NbPbS2 [P6_3/mmc, hexagonal]
functional: PBE
density of states within about 0.4 eV of the Fermi energy: 0.331 states/eV per atom

VWS2Se2, Fe incorporated on the W sublattice in a sheet, 25% Fe
functional: revPBE
remark: doubtful
density of states within about 0.4 eV of the Fermi energy: 0.320 states/eV per atom

NbSnS3Se [P3m1, trigonal]
functional: rev-vdW-DF2
density of states within about 0.4 eV of the Fermi energy: 0.407 states/eV per atom

TiNbGe4 [F222]
functional: r2SCAN
density of states within about 0.4 eV of the Fermi energy: 0.338 states/eV per atom

TaWTe4 [P-6m2], Cr substituting for W, 1 in 4
functional: LDA
remark: doubtful
density of states within about 0.4 eV of the Fermi energy: 0.442 states/eV per atom

ditantalum silicide [I4/mcm, tetragonal], Ni incorporated on the Si sublattice, 1 in 8
functional: r2SCAN
density of states within about 0.4 eV of the Fermi energy: 0.525 states/eV per atom

rock-salt zirconium(III) nitride, C incorporated on the N sublattice, 1 in 16
functional: LDA
density of states within about 0.4 eV of the Fermi energy: 0.315 states/eV per atom

ordered Ni3Ge0.5Si0.5 [P4/mmm, tetragonal]
functional: LDA
remark: doubtful
density of states within about 0.4 eV of the Fermi energy: 0.514 states/eV per atom

ZrTiTe2P, two-dimensional (2D) nanosheet
functional: LDA
density of states within about 0.4 eV of the Fermi energy: 0.455 states/eV per atom

Y2AuCuSb4 [P-4m2, tetragonal], neutral Au-on-Sb antisite defect (site 3 of 3), 32-atom cell
functional: PBEsol
density of states within about 0.4 eV of the Fermi energy: 0.327 states/eV per atom

ordered Ta0.5Nb0.5P [Cm, monoclinic]
functional: PBE
density of states within about 0.4 eV of the Fermi energy: 0.213 states/eV per atom

ordered In0.5Ga0.5Se [P4/mmm, tetragonal]
functional: LDA
density of states within about 0.4 eV of the Fermi energy: 0.413 states/eV per atom